First-principles data

Crystal  Space group  Method  Remark  Result
Hf3NbO8  Amm2, orthorhombic  DFT (PBE)  -  volume per atom 11.1 Å³/atom
TiPtS2Se2  P2/m, monoclinic  r²SCAN+rVV10  doubtful: it includes the strain energy of another functional's geometry  ΔE_f -0.86 eV/atom